First-principles data

α-cristobalite SiO2(101) with 4.9 single silanols per nm², C atom (in C3H9O3Si; bonded to 3 H and O) of the adsorbed product of the step O-SiMe3* + O3 → O-SiMe2(OOOMe)* (earlier: SiMe3(NMe2) binds at O-H and loses NMe2 as HNMe2), coverage 0.61 per nm²
functional: PBEsol ΔSCF on r2SCAN+rVV10 geometries
remark: its lab check passed, but had no case like this; the product may have lower forms
C 1s core ionization energy (relative to the vacuum level of the surface with no adsorbate, calibrated using one experimental peak): 292.41 eV

gas-phase dissociative electron attachment e⁻ + MoCpMe(CO) → MoMe(CO) + Cp⁻
functional: r2SCAN-D4//ωB97X-D3(BJ)
remark: not checked against measurements; a ground state's spin is unsure
thermochemical threshold at 0 K: 2.12 eV

bare Mo(110), dicarbonyl(methylcyclopentadienyl)(nitrosyl)molybdenum adsorbed on a full inhibitor layer of butanethiol (bound by BuSH → C4H9S* + ½ H2; 5.9 per nm²), 1.54 nm² cell, gas at 10 Pa
functional: transition-state theory on optB88-vdW//r2SCAN+rVV10
remark: not checked against measurements; with estimated vibrations
log10 of the equilibrium fractional coverage of the molecular (non-dissociated) precursor state at 250 °C, ignoring its reactions: -9.2

amorphous HfO2 with 6.7 OH per nm², surface O atom (bonded to O and 2 Hf; 2.2 Å below the adsorbate-free surface's top heavy atom) beside reacted F2 (split into 2 × F (on Hf)), coverage 0.84 per nm²
functional: HSE06 ΔSCF on r2SCAN+rVV10 geometries
remark: its lab check passed, but had no case like this; one small patch, and a learned potential made the glass; other products may be lower; less sure, as electrons probably drifted into a level that the hole pulls down
O 1s core ionization energy (relative to the vacuum level of the surface with no adsorbate, calibrated using one experimental peak): 537.47 eV
O 1s CLS relative to the substrate component: 3.12 eV

NiAl in Pm$\bar{3}$m, ledge along [001] on the (110)-oriented surface, 1 ML step without reconstruction, from vicinal (210) (w$_{terrace}$ = 6.1 Å), 2nd most stable step-edge termination at mid-range μ in PBEsol, CN_min = 8 (Ni), ΔN_Al = −0.5 per period referenced to bulk and terraces
functional: DFT (PBEsol)
remark: the same calculation in r2SCAN+rVV10 missed its lab check
step energy per repeat unit at the midpoint of the pure-element chemical potential limits: 927 meV
step line energy at the midpoint of the chemical potential range bounded by the pure elements: 323.8 meV/Å
nickel-rich step-edge formation energy per repeat (μ_Ni at its pure-element value): 587 meV
aluminum-rich step-edge formation energy per repeat (μ_Al at its pure-element value): 1267 meV

all-amorphous HfO$_{2}$-on-SiO$_{2}$ stack, Si atom (bonded to 4 O at 1.59 to 1.63 Å; 3.3 Å from the defect's centre; 1.4 Å into the amorphous SiO2 from the interface) at Ti on Hf's site (charge -1; spin moment 1 μB; at the interface) in a stack
functional: HSE06 ΔSCF
remark: atoms' shifts narrowly missed their lab check; one small model of the interface; the mean of any spin-split line; includes a wider rearrangement of the stack; the frozen core made Si's shifts 12% too large in test molecules
core-level shift (CLS) of Si 2p from its mean binding energy inside the pristine (defect-free) amorphous SiO$_{2}$: -0.44 eV

polar α-In$_{2}$Se$_{3}$-type monolayer Ga$_{2}$Se$_{3}$ covered with a monolayer of MoSe$_{2}$, 2×2 top layer, 30° interlayer rotation, √3×√3 polar bottom layer strained to fit, its intrinsic dipole pointing to MoSe$_{2}$ above its fourfold side
functional: HSE06-D3(BJ) on r2SCAN+rVV10 geometries
remark: not checked against measurements
step in the planar-averaged electrostatic potential, upper vacuum minus lower: 1.259 V

reaction Ru(acac)* + H* → Ru* + Hacac* on Ru(10-11), Hacac: acetylacetone (enol), acac: acetylacetonate
functional: r2SCAN+rVV10//rev-vdW-DF2
remark: this method puts whole depositions too far uphill; close to its periodic image, so may depend on the cell's size
energy change of the surface reaction, each species adsorbed on its own: 0.71 eV

reaction of the SiGe model cluster GeH$_{2}$(SiH$_{3}$)-SiH$_{3}$ with two molecules of HF in water that breaks the Ge–Si bond, 3 extra explicit H2O, [preassociated etchant] = 1 M, direct route, no adduct
functional: ωB97M-V/SMD//B3LYP-D4
remark: this method missed its lab check; ωB97M-V's barriers for Ge and SiGe are far above those from measured etch rates
Gibbs free energy of activation ΔG‡ at 25 °C for the greatest climb from the reactants or any previously reached minimum: 178.8 kJ mol⁻¹
base-10 logarithm of the per-bond Eyring rate in s⁻¹ at 25 °C and a pre-associated etchant concentration of 1 mol L⁻¹: -18.5

amorphous InGaZnO4 (cooled at 3 K/ps), 24 In atoms, defect-free, quenched sample 2
functional: DFT (r2SCAN)
remark: not checked against measurements; a learned potential made the glass
initial-state In 1s core-electron binding energy (CEBE) relative to the mean of all In atoms, averaged across the 10 with bonds to 5 O: 0.08 eV
initial-state In 1s core-electron binding energy (CEBE) relative to the mean of all In atoms, averaged across the 11 with bonds to 6 O: -0.13 eV

the gas-phase dissociation Mo(C4H6)(CO)3 → Mo(CO)3 + 1,3-C4H6, ligand: butadiene
functional: PBE0-D3(BJ)//ωB97X-D3(BJ)
remark: not checked against measurements
BDE(0 K): 2.33 eV

reaction Al(CH3CH(CH2)CH3)2* + TiCpCl3* → Al(CH3CH(CH2)CH3)2Cl* + TiCpCl2* on Al-terminated γ-TiAl(110)
functional: harmonic transition-state theory on optB88-vdW//rev-vdW-DF2
remark: the same calculation in rev-vdW-DF2 missed its lab check on barriers; only an estimate, as no saddle converged
log10 of the site-normalized forward rate constant in s⁻¹ at unit coverages, 200 °C: 6.4
log10 of the site-normalized forward rate constant in s⁻¹ at unit coverages, 300 °C: 7.3
log10 of the site-normalized forward rate constant in s⁻¹ at unit coverages, 400 °C: 7.9
log10 of the site-normalized backward rate constant in s⁻¹ at unit coverages, 300 °C: 0.8

gaseous NbS⁻, triplet, anion of: niobium monosulfide
functional: B2GP-PLYP-D3(BJ)//ωB97X-D3(BJ)
remark: the singlet is spin-contaminated, so the true gap is probably about twice this; a ground state's spin is unsure
singlet–triplet splitting ΔE$_{ST}$ (singlet minus triplet, no ZPE): 0.34 eV

splitting of surface-bound SiHCl$_{2}$ into surface-bound SiCl$_{2}$ and one hydrogen adatom on the silicon/titanium-terminated (131) face of C54 TiSi$_{2}$ (a-axis shortest, c-axis longest)
functional: RPBE//rev-vdW-DF2
remark: the barrier may be too low, as DFT didn't follow the whole path
E$_{a}$ from the adsorbed reactant: 0.57 eV

amorphous Al2O3 with 7.2 OH per nm², carrying the product of MoF6 → MoF5* + F* (with one of the surface's O pulled off it and onto the Mo in the product's settled form, so that the unit has no bond to the surface), H2 adsorbed, 1.11 nm² cell, gas at 10 Pa
functional: transition-state theory on ωB97M-V//r2SCAN+rVV10
remark: not checked against measurements; one patch of a glass that a learned potential made; the precursor's own reaction is doubtful; the slab has a lower form
log10 of the equilibrium fractional coverage of the molecular (non-dissociated) precursor state at 250 °C, ignoring its reactions: -8.1

aqueous half-reaction [WO(OH)(H2O)4]²⁺ + e⁻ ⇌ [W(OH)3(H2O)3]⁺
functional: ωB97M-V/SMD//B3LYP-D4 with no outer waters and a literature proton hydration energy
remark: this method missed its lab check; the method's mean absolute error on like measurements is 0.49 V
standard potential E° vs. SHE: -0.12 V

gas-phase reaction La(dmamp)3 → La(dmamp)2 + dmamp, dmamp: 1-dimethylamino-2-methyl-2-propoxo
functional: a collision-limit estimate on PBE0-D3(BJ)
remark: not checked against measurements; the functionals disagree widely
maximum possible log10 k∞ at 200 °C, k∞ in s⁻¹: -32.0
maximum possible log10 k∞ at 300 °C, k∞ in s⁻¹: -22.6
maximum possible log10 k∞ at 400 °C, k∞ in s⁻¹: -16.0

Si, substitutional oxygen impurity
functional: hybrid DFT (HSE06)
remark: a less sure level
(-1/0) charge transition level above the VBM: 0.83 eV
(-1/0) charge transition level below the CBM: 0.31 eV
measured: Si (Fd-3m): defect level above the valence band 0.41 eV (for O, acceptor, deep level), defect level below the conduction band 0.16 eV (for O, acceptor (-/0), off-centre substitutional site)

Ga(OH)$_{2}$(H$_{2}$O)-NHGa(OH)$_{2}$(H$_{2}$O) cluster model of GaN at the first transition state of gallium–nitrogen bond scission by H$_{2}$PO$_{4}$⁻ in water, 3 further explicit waters, etchant at 1 mol/L, a path on which the metal first binds the new group; at this point: Ga-O forms
functional: ωB97M-V/SMD//B3LYP-D4
Ga–N(leaving group) Wiberg bond index: 0.53
charge of the central Ga in Knizia's intrinsic atomic orbital scheme: 1.34 e
IAO-derived partial atomic charge on the N being displaced: -0.95 e
Wiberg bond index of the forming Ga–O bond: 0.13

CH-covered N-terminated ε-TaN(10$\bar{1}$1) surface, 1.12 nm² of surface per periodic cell
functional: rev-vdW-DF2
remark: not checked against measurements
mean energy of formation per adsorbate from CH$_{4}$(g) and H$_{2}$(g) at 0.9 per nm²: 0.24 eV
mean energy of formation per adsorbate from CH$_{4}$(g) and H$_{2}$(g) at 3.6 per nm²: 0.26 eV
mean energy of formation per adsorbate from CH$_{4}$(g) and H$_{2}$(g) at 4.5 per nm²: 0.66 eV
mean energy of formation per adsorbate from CH$_{4}$(g) and H$_{2}$(g) at 5.4 per nm²: 0.97 eV
mean energy of formation per adsorbate from CH$_{4}$(g) and H$_{2}$(g) at 7.1 per nm²: 1.34 eV
mean energy of formation per adsorbate from CH$_{4}$(g) and H$_{2}$(g) at 8.9 per nm²: 1.58 eV

Cu in Fm$\bar{3}$m, solute element Sn at the (100)-oriented free surface, surface: vicinal (9 $\bar{1}$ 1), unreconstructed, step direction: [011], terrace width: 11.4 Å, line density: 1 Sn per 7.6 Å of step, site: step edge, substituting Cu
functional: DFT (PBEsol)
z − z(unrelaxed step edge): 0.32 Å
signed horizontal distance from the ideal, unrelaxed step edge (downhill positive): 0.08 Å
d$_{min}$(Sn-Cu): 2.60 Å

amorphous In-Ga-Zn oxide (In:Ga:Zn = 2:1:1), O atom (bonded to 3 In and 1 Ga at 2.06 to 2.28 Å), defect-free, quenched sample 1
functional: DFT (r2SCAN)
remark: such values missed their lab check; a learned potential made the glass
nuclear quadrupole coupling constant C_Q of ¹⁷O: -1.90 MHz
asymmetry η$_{Q}$ of the quadrupole coupling tensor: 0.75

MgO, zinc in an interstitial position, +2 charge state, 1 × 10²⁰ defects per cm³, at 300 K within the relaxation time approximation, excluding scattering by free carriers
functional: r2SCAN + T-matrix and Boltzmann transport
remark: this method missed its lab check on dopants that give free carriers; the defect's scattering is probably a little low
phonon frequency at 50% cumulative lattice thermal conductivity: 6.4 THz
phonon mean free path (MFP) at which cumulative κ reaches 50% of the total: 22 nm

gas-phase dissociative electron attachment e⁻ + GaMe3(OH2) → GaMe2(OH2) + CH3⁻
functional: B2GP-PLYP-D3(BJ)//ωB97X-D3(BJ)
remark: not checked against measurements
thermochemical threshold at 0 K: 3.31 eV